Calculated properties

a-SiO$_2$ terminated by OH at an areal density of 4.1 nm⁻², band of the bend of OH bonded to Si (mixed with the rock of CH3 bonded to N; 2 modes per cell) at the reacting site after the step O-H* + O-Hf(C5H5)(NMe2)2* → (O)2Hf(C5H5)(NMe2)* + HNMe2 (earlier: HfCp(NMe2)3 binds at O-H and loses NMe2 as HNMe2), 1.5 nm² cell by r2SCAN+rVV10 (remark: one small patch, and a learned potential made the glass; the product may have lower forms) → participation of the named motion in the band 72 %